SnSi2O6 in C2/c by GLLB-SC => calculated energy gap 6.10 eV
Mn9Nd3Si2Sb3 in P-62m by DFT (PBE) => mean atomic volume 17.6 Å³/atom
CuPt-ordered In2PAs, -0.5% uniaxial deformation along [0001] by PET-MAD-S 1.6+D3(BJ) (machine-learned potential) => lowest optical-branch frequency at the BZ center (negative for an imaginary mode) 45.38 cm-1
Ta3SiGe4 in P-43m by r2SCAN meta-GGA => ΔE_f 0.85 eV/atom
ScGe2SbTe5 in P3m1 by HSEsol => calculated smallest valence-to-conduction band gap at the same k-point 0.667 eV
barium manganese vanadium oxide Ba2MnVO6 in Pmm2, +1.5% biaxial strain parallel to (001) by CHGNet 0.3.0 (machine-learned potential) => E_strained − E_unstrained 2.693 meV/atom, average of the two in-plane principal stresses (tension taken as positive) 2.023 GPa
ScLuAl2O6 in I-42m by DFT (PBE) => reciprocal of the direction-averaged inverse hole effective mass 1.079 m0
Ce in Cmcm by DFT (PBEsol) (remark: doubtful) => density of states N(E) averaged over approximately E_F ± 0.4 eV 3.148 states/eV per atom